When In₆N₅P (#156) is calculated with PBE+D3 (remark: doubtful: it includes the strain energy of another functional's geometry), the E_form is 0.09 eV per atom. When Mg₂Sn₂As₃ (magnesium tin arsenide) (#160) is calculated with PBEsol (remark: doubtful: it includes the strain energy of another functional's geometry), the E_form is -0.24 eV per atom. When TaNbAs2 (Cm) is calculated with LAK (remark: doubtful: it includes the strain energy of another functional's geometry), the E_form is -0.61 eV per atom. We ran PBE on SnSiGe2 (I212121) (remark: doubtful: it includes the strain energy of another functional's geometry) and found that its E_form is 0.08 eV per atom.